KGdTe2 (R-3m) was studied in HSE, where its optical permittivity ε_opt equals 5.81, its refractive index equals 2.41, its refractive index anisotropy (Δn) equals 0.370, its below-gap reflectance equals 0.171 and its electronic polarisability equals 20.9 Å³ per formula unit.

BaMo₂O₂(P₂O₇)₂ (P2₁/c, monoclinic) was studied in HSE, where its optical permittivity ε_opt equals 3.07, its refractive index equals 1.75, its refractive index anisotropy (Δn) equals 0.041, its below-gap reflectance equals 0.075 and its electronic polarisability equals 29.8 Å³ per formula unit.

lanthanum orthovanadate (I4₁/a, tetragonal) was studied in r²SCAN, where its optical permittivity ε_opt equals 4.49, its ionic dielectric constant ε_ion equals 13.2, its refractive index equals 2.12, its refractive index anisotropy (Δn) equals 0.064, its below-gap reflectance equals 0.129 and its electronic polarisability equals 10.4 Å³ per formula unit.

RbOH·H₂O (Cmc2₁, orthorhombic) was studied in HSE, where its optical permittivity ε_opt equals 2.25, its refractive index equals 1.50, its refractive index anisotropy (Δn) equals 0.054, its below-gap reflectance equals 0.040 and its electronic polarisability equals 4.84 Å³ per formula unit.

YWN3 (R3c) was studied in r²SCAN, where its optical permittivity ε_opt equals 10.8, its ionic dielectric constant ε_ion equals 53.5, its refractive index equals 3.29, its refractive index anisotropy (Δn) equals 0.443, its below-gap reflectance equals 0.285 and its electronic polarisability equals 11.2 Å³ per formula unit.

Within r²SCAN+U and HSE06, Sr₂NbVO₆ (I4/m, tetragonal) is found to have an optical permittivity ε_opt of 4.89, an ionic dielectric constant ε_ion of 24.4, a refractive index of 2.21, a refractive index anisotropy (Δn) of 0.013, a below-gap reflectance of 0.142 and an electronic polarisability of 16.8 Å³ per formula unit.

ZnNiSnF₆ (P312, trigonal) was studied in HSE, where its optical permittivity ε_opt equals 2.73, its refractive index equals 1.65, its refractive index anisotropy (Δn) equals 0.012, its below-gap reflectance equals 0.060 and its electronic polarisability equals 10.9 Å³ per formula unit.

C₉H₂₀Br₅N (I4̄, tetragonal) was studied in r²SCAN and r²SCAN+rVV10, where its optical permittivity ε_opt equals 3.14, its ionic dielectric constant ε_ion equals 1.46, its refractive index equals 1.77, its refractive index anisotropy (Δn) equals 0.048, its below-gap reflectance equals 0.077 and its electronic polarisability equals 39.6 Å³ per formula unit.

SrLaAlS₄ (P2₁/m, monoclinic) was studied in r²SCAN (remark: has imaginary modes), where its optical permittivity ε_opt equals 5.01, its refractive index equals 2.24, its refractive index anisotropy (Δn) equals 0.089, its below-gap reflectance equals 0.146, its electronic polarisability equals 23.7 Å³ per formula unit and its wavenumber of the highest-lying longitudinal polar phonon equals 518 cm^-1.

Within HSE, LiMnO₄·3H₂O (P6₃mc, hexagonal) is found to have an optical permittivity ε_opt of 2.81, a refractive index of 1.68, a refractive index anisotropy (Δn) of 0.076, a below-gap reflectance of 0.064 and an electronic polarisability of 11.8 Å³ per formula unit.

Within HSE, BaMn₂Si₂O₇ (C2/c, monoclinic) is found to have an optical permittivity ε_opt of 2.95, a refractive index of 1.72, a refractive index anisotropy (Δn) of 0.029, a below-gap reflectance of 0.070 and an electronic polarisability of 15.6 Å³ per formula unit.

BaDy₂CoO₅ (Immm, orthorhombic) was studied in HSE, where its optical permittivity ε_opt equals 4.14, its refractive index equals 2.03, its refractive index anisotropy (Δn) equals 0.021, its below-gap reflectance equals 0.116 and its electronic polarisability equals 15.1 Å³ per formula unit.